{"compound": "trigonal SrSn2Sb2", "space_group": "No. 164", "system": "using the SrZn2Sb2 cell parameters", "method": "r²SCAN", "density of electronic states g(E) within roughly 0.2 eV on either side of the Fermi level [states/eV per atom]": 0.336}
{"compound": "Sc2BGe2", "space_group": "I4/mmm", "method": "GGA-PBE", "remark": "doubtful: it includes the strain energy of another functional's geometry", "formation energy from the elements [eV per atom]": -0.08}